Calculated properties

## bare Mo(110), surface Mo atom (bonded to 10 Mo, and to Ru of the adsorbate; level with the adsorbate-free surface's top heavy atom; one of 2 alike) beside intact adsorbed RuCp2, coverage 0.89 per nm²
r²SCAN on r²SCAN+rVV10 geometries results
remark: partly dissociated, with a bond stretched by over 18%
Mo Bader charge (ground state): 0.14 e
final-state partial charge on Mo from Bader analysis, including the charge of the core hole: -0.33 e